First-principles data

- MgCdSe2 in Pna21: r²SCAN+rVV10 ΔE_f -1.1 eV per atom
- AlMgCa in #74, (103)-oriented surface: DFT (r2SCAN) work function 3.3 eV
- ErPt2Si in Pnma, (211) surface: DFT (r2SCAN) surface energy σ 1.5 J/m^2
- calcium zinc oxysulfide (CaZnOS) in #186, Tl_Ca: the study of a defect (r²SCAN, along one configuration coordinate) full width at half height of the defect luminescence band at 300 K 0.52 eV, Huang-Rhys factor of the defect 17.3
- α-quartz-type gallium arsenate: DFT (r2SCAN) elongation of the Wulff polyhedron 1.01, flatness of the crystal's equilibrium form 1, percentage of total facet area from the dominant form in the equilibrium morphology 83 %, Wulff-shape surface energy Σγ_hkl A_hkl/ΣA_hkl 0.78 J/m^2, energy of formation of a 5 nm nanocrystal -1.556 eV per atom, sphericity Ψ of the equilibrium particle shape 0.86
- Al10Ge2O19 in #1: DFT (r2SCAN) ΔE_f -3.0 eV per atom
- GaCo5Ca24O36 in #147: r²SCAN+U (remark: the magnetic order is undecided) maximum magnetic moment on an individual atom 1.10 μB, saturation magnetic polarisation J_s 0.09 T, absolute spin polarisation at the Fermi level 94 %, ferromagnetic stabilization energy relative to the lowest competing magnetic order 2 meV per magnetic atom
- NiScBN in #129: DFT (r2SCAN) magnetic moment per atom 0.0 μB/atom
- Ni11Nd2LiGe8 in #38, spin polarisation off: DFT (r2SCAN) ΔE_f -0.4 eV per atom
- Ca7Ce8Re8AgH48 in F-43m: DFT (r2SCAN) ΔE_f -0.6 eV per atom
- DyNiSi in Pnma: hybrid DFT (HSE06) (remark: 4f levels left out) theoretical E_gap 0.0 eV
- HoRbP2O7 in #14, (111)-oriented surface: r²SCAN+rVV10 surface energy σ 0.8 J/m^2
- WRh2Zn in P4/mmm: DFT (r2SCAN) density 13.50 g/cm³, E_compound − E_competing phases 4 meV atom⁻¹, energy of cohesion 5.43 eV per atom, DOS(E_F) 0.49 per eV per atom
- MnSn2Te4 in R-3m: r²SCAN+rVV10 E_exf per unit area 21.0 meV Å⁻², E_exf (no vdW term) 5.8 meV Å⁻²
- W3Mo in Fm-3m, dilute Ti solute: DFT (r2SCAN) dissolution energy of titanium -0.91 eV, enthalpy of solution of Ti at saturation -0.10 eV, change in crystal volume on incorporating a single titanium impurity -0.6 Å^3, solute–vacancy binding energy of titanium -0.14 eV
- Zr4ScN in #15, (20-1)-oriented surface: DFT (r2SCAN) work function 4.1 eV
- Ni4Mn in #65: r²SCAN, for its lowest face γ_s 2.17 J/m^2, Φ 4.70 eV
- Dy12Ge5S28 in #1: the study of doping limits (r²SCAN+rVV10, against HSE06's band edges) n-type doping limit below the CBM 0.08 eV, p-type doping limit relative to the valence band maximum 0.71 eV
- MgAg2GeSe2S2 in #5: the study of doping limits (r²SCAN, against HSE06's band edges) n-type doping limit below the CBM 0.47 eV, p-type doping limit relative to the valence band maximum 0.03 eV, higher of the two doping limits, each measured into the gap from its band edge 0.47 eV
- CdHo2Sb4 in #115: r²SCAN+rVV10 (remark: 4f moments left out) magnetic moment per atom 0.0 μB/atom
- hexagonal GaYO3 in #185: hybrid DFT (HSE06) ΔE_f -2.9 eV per atom
- Tl2PdSr in #63, (130)-oriented surface: DFT (r2SCAN) work function 3.5 eV
- calcium metasilicate (CaSiO3) in #19: G0W0 from r²SCAN theoretical G₀W₀ gap 8.07 eV
- K3BiCl6 in P42/m: r²SCAN+rVV10 atomic volume 29 Å³ per atom
- A15 SnZr3 in #223, (100)-oriented surface: BEEF-vdW, on RPBE's structures BEEF-vdW hydrogen adsorption energy E_ads -0.89 eV
- Gd10S19 in #86: DFT (r2SCAN) atomic volume 21 Å³ per atom
- GaZn2CuS4 in #121: r²SCAN+rVV10 bulk modulus K 85 GPa
- CrNb4Si3 in #140: DFT (r2SCAN) magnetic moment per atom 0.0 μB/atom
- Tb6FeBi2 in P-62m: DFT (r2SCAN) atomic volume 28 Å³ per atom
- XeTe2O2F10 in #14: DFT (r2SCAN) high-frequency dielectric constant ε_∞ (r2SCAN) 2.43
- Ag5Ba in #191, (10-10)-oriented surface: RPBE (remark: relaxed again to a volume 9% larger than its try's) RPBE adsorption energy of H -0.229 eV, CO adsorption energy (RPBE) -0.34 eV, RPBE-calculated ΔE_ads(H) − ΔE_ads(CO) 0.11 eV
- ScZrCoSi2 in C2/m: DFT (r2SCAN) ΔE_f -0.9 eV per atom